Compound, Symmetry, System, Method, Single-crystal elastic constant C11 [GPa]
rock salt GeS, #225, P = 2 GPa, vdW-DF, 157.7